- amorphous SiO2 with 4.1 OH/nm², reaction O-H* + Mo(C6H6)2 → O-Mo(C6H6)(C6H6·H)* at a full inhibitor layer of acetic acid (bound by AcOH + OH* → C2H3O2* + H2O; 3.4 per nm²), less one molecule per cell,, 1.45 nm² periodic slab model: optB88-vdW//r2SCAN+rVV10 (remark: not checked against measurements; a structure isn't fully relaxed; an unconfirmed saddle; one patch of a glass that a learned potential made; the slab has a lower form) ΔE‡ relative to the separated reactants 0.81 eV, ETS(inhibited) − ETS(uninhibited), each at its best site 1.23 eV